## Si(001)(2×1)-H, band of the antisymmetric B-H stretch of BH2 bonded to two Si (one mode per cell) at the reacting site after the step BH3(g) + H* → BH2* + H2(g) (at a surface Si atom), 2.4 nm² cell
rev-vdW-DF2 results
remark: not checked against measurements; the product may have lower forms
out-of-plane IR intensity per cell: 0.0 km/mol

## α-cristobalite SiO2(101) with 4.9 single silanols per nm², band of the O-H stretch of hydrogen-bonded OH bonded to Si (the lower in wavenumber of 2 such; one mode per cell) at the reacting site after the step O-SiH2I* + H2O → O-SiH2(OH)* + HI (earlier: SiH2I2 binds at O-H and loses I as HI), 1.6 nm² cell
PBEsol results
remark: not checked against measurements; the product may have lower forms; rough, from few k-points
in-plane IR intensity per cell (x + y): 1300 km/mol

## β-Si$_3$N$_4$(0001) with surface densities of 6.0 nm⁻² for NH$_2$ and 6.0 nm⁻² for NH, band of the symmetric N-H stretch of weakly hydrogen-bonded NH2 bonded to Si (one mode per cell) at the reacting site after the step N-H* + SiMe2(NMe2)2 → N-SiMe2(NMe2)* + HNMe2, 1.5 nm² cell
r²SCAN+rVV10 results
remark: not checked against measurements; the product may have lower forms
out-of-plane IR intensity per cell: 31 km/mol